We ran HSE06 on B8 beryllium telluride (remark: doubtful: it includes the strain energy of another functional's geometry) and found that its ΔH_f is 0.06 eV per atom.